Simulation summary

When a surface Rh atom (bonded to 9 Rh, and to Sn of the adsorbate; level with the adsorbate-free surface's top heavy atom; one of 2 alike) beside intact adsorbed Sn(NMe2)4 on clean Rh(111) (surface coverage 1.01 nm⁻²) is calculated with PBEsol ΔSCF on r2SCAN+rVV10 geometries (remark: its lab check passed, but had no case like this; partly dissociated, with a bond stretched by over 18%; at best metastable, as a reacted form is lower), the Rh 3d5/2 XPS peak position on a Fermi-referenced binding-energy scale calibrated with one measured line is 306.79 eV and the XPS chemical shift of Rh 3d5/2 from the substrate component is -0.43 eV.